- SbAlO3 (space group Cm, No. 8), in the unit cell of SbGaO3: DFT (PBEsol) median optical transition energy E_med 6.497 eV
- Li5MnPt6 (space group Immm, No. 71), alternating spin-up and spin-down (001) planes: DFT (PBEsol) cell volume per atom 13 Å³ per atom
- ordered Mg0.25Cd0.25Zn0.5O (space group R3m, No. 160): MACE-MPA-0 (machine-learned potential) VRH shear modulus G 32.41 GPa, Young's modulus (Voigt–Reuss–Hill average) 88.24 GPa, C11 159.8 GPa, C12 77.27 GPa, C13 71.67 GPa, C33 194.8 GPa
- ordered Mg0.5Zn0.5S0.25Te0.75 (space group R3m, No. 160): HSE06 hybrid DFT calculated energy gap 1.4 eV